1. rhombohedral Au5Sb (space group No. 155), neutral V(Sb), 24-atom host supercell, Au-rich regime: r2SCAN+D4 (remark: doubtful: it includes the strain energy of another functional's geometry) defect formation enthalpy ΔH_f 0.63 eV
2. cubic Nb6AlSn (space group No. 200): rVV10 (remark: doubtful: it includes the strain energy of another functional's geometry) heat of formation -0.14 eV/atom
3. monoclinic Cd9TeSe8 (space group No. 8), closely spaced dopants: hybrid DFT (HSE06) calculated widest band gap in the vicinity of the Fermi level 1.509 eV, calculated E_gap (HOMO-LUMO) 1.509 eV
4. 3C-silicon carbide(110) slab (space group No. 216), d_slab = 12.3 Å, hydrogen termination: DFT-PBE calculated direct band gap 1.821 eV; vs lab value: bulk SiC (3C, F-43m): smallest direct gap = 6.0 eV (298 K)
5. trigonal ordered MoSe0.25Te1.75 (space group No. 156), neutral Mo(Te) (site 5 of 7), supercell of 36 atoms: DFT (r2SCAN) (remark: doubtful: the moment doesn't fit the electron count, so bands are partly filled on this k-mesh) net spin magnetic moment per cell 0.617 μ_B, max. atomic spin moment m_s 0.392 μ_B
6. orthorhombic ordered WS1.5Se0.5 (space group No. 31), Bi(Se), 1 out of 4: DFT-PBE (remark: doubtful: the moment doesn't fit the electron count, so bands are partly filled on this k-mesh) net spin magnetic moment per cell 0.713 μ_B, max. atomic spin moment m_s 0.194 μ_B
7. monoclinic Ta3Nb4VC2N6 (space group No. 8): RPBE (remark: doubtful: it includes the strain energy of another functional's geometry) ΔH_mix relative to Ta3Nb4VN8 (Cm) and Ta3Nb4VC8 (Cm) -23.89 meV atom⁻¹
8. orthorhombic MnCo2Ni (space group No. 25): DFT-PBE heat of formation 0.05 eV/atom